PBE predicts that a neutral Nb-on-Ta antisite defect in NbTaLi₂O₆ in R3 (40 atoms per supercell) has a calculated largest spacing between adjacent energy levels near the Fermi level of 3.542 eV and a calculated HOMO-LUMO gap of 3.542 eV.
PBE predicts that a neutral Ge vacancy (site 2 of 2) in HfGe₂SiO₈ in P2 (24 atoms per supercell) has a calculated largest spacing between adjacent energy levels near the Fermi level of 2.535 eV and a calculated HOMO-LUMO gap of 0.000 eV.
HSE06@PBE predicts that a neutral Si vacancy in ordered Sn₀.₅Si₀.₅O₂ in C222₁ (24 atoms per supercell) has a calculated largest spacing between adjacent energy levels near the Fermi level of 2.385 eV, a calculated HOMO-LUMO gap of 2.385 eV, a total spin magnetic moment of the cell of 4 Bohr magnetons and a largest local magnetic moment (spin contribution) of 0.687 Bohr magnetons.
r²SCAN0 predicts that a neutral Se vacancy (site 5 of 7) in MoW₃Se₇Te in Cm (24 atoms per supercell) has a calculated largest spacing between adjacent energy levels near the Fermi level of 1.721 eV and a calculated HOMO-LUMO gap of 1.721 eV.
r2SCAN predicts that Si substituting for As (site 4 of 4) in In4PAs3 in Cm (8.33% Si) has a calculated largest spacing between adjacent energy levels near the Fermi level of 0.269 eV and a calculated HOMO-LUMO gap of 0.000 eV.
PBE gives SnGeSi₂O₈ in Cmm2 a calculated largest spacing between adjacent energy levels near the Fermi level of 2.548 eV and a calculated HOMO-LUMO gap of 2.548 eV.
PBEsol predicts that InSc₂Y₂N₅ in Cm has a calculated largest spacing between adjacent energy levels near the Fermi level of 0.980 eV and a calculated HOMO-LUMO gap of 0.980 eV.
LDA gives a neutral Ga vacancy in spinel Ga₂ZnO₄ in Fd3̄m (28 atoms per supercell) a calculated largest spacing between adjacent energy levels near the Fermi level of 1.822 eV and a calculated HOMO-LUMO gap of 0.000 eV.
PBE0 predicts that ordered Ge₁.₅Si₁.₅N₄ in Pm has a calculated largest spacing between adjacent energy levels near the Fermi level of 5.283 eV and a calculated HOMO-LUMO gap of 5.283 eV.
PBEsol predicts that O substituting for F (1-fold site) in AlTlF₄ in I4/mcm (1/16 substitution) has a calculated largest spacing between adjacent energy levels near the Fermi level of 3.023 eV and a calculated HOMO-LUMO gap of 0.304 eV.
PBE0@PBE gives a neutral Ga vacancy in wurtzite GaN in P63mc (36-atom cell) a calculated largest spacing between adjacent energy levels near the Fermi level of 1.368 eV, a calculated HOMO-LUMO gap of 0.991 eV, a total spin magnetic moment of the cell of 2.98 Bohr magnetons and a largest local magnetic moment (spin contribution) of 0.233 Bohr magnetons. In the lab, undoped GaN (2H, P63mc) shows a band gap of 3.4 eV.
PBEsol gives Se substituting for N (site 3 of 6) in AlGa₃In₂N₆ in P3m1 (1/24 substitution) (remark: doubtful) a calculated largest spacing between adjacent energy levels near the Fermi level of 0.485 eV.